Crystal; Space group; Method; Result
HgInAsSe; #160; HSE06 with spin-orbit coupling; "HSE06 Rashba fraction of the CBM spin texture 100 %; single-axis share of the spin texture at the conduction band minimum in HSE06 50 %; overall weight of one spin axis in the CB-edge spin texture with the HSE06 hybrid functional 50 %; valley splitting at the valence band maximum (HSE06) 0.000 meV; direct–fundamental bandgap difference ΔE_g in HSE06 with SOC 0.00 eV"
Rb2Sc2B2TeO10; #14; HSE06 with spin-orbit coupling; "HSE06 Rashba fraction of the CBM spin texture 0.00 %; valley splitting at the valence band maximum (HSE06) 0.000 meV; direct–fundamental bandgap difference ΔE_g in HSE06 with SOC 0.11 eV"
BiIn2GaS6; #11; HSE06 with spin-orbit coupling; "HSE06 Rashba fraction of the CBM spin texture 0.00 %; valley splitting at the valence band maximum (HSE06) 0.000 meV; direct–fundamental bandgap difference ΔE_g in HSE06 with SOC 0.07 eV"
Hf7TiSn8O32; #69; HSE06 with spin-orbit coupling; "HSE06 Rashba fraction of the CBM spin texture 0.00 %; valley splitting at the valence band maximum (HSE06) 0.000 meV; direct–fundamental bandgap difference ΔE_g in HSE06 with SOC 0.00 eV"